Simulation summary

r2SCAN+rVV10 run on F-terminated α-quartz SiO2(0001) (9.7 F/nm²), etch step (*O)SiF3 + CHF3(g) → *OCHF2 + SiF4(g) (CHF3 breaking the last Si-O back bond; once the site has reacted with 1 HF), lateral cell size: 1.44 nm² finished: final-state length of the newly formed O–C bond = 1.38 angstrom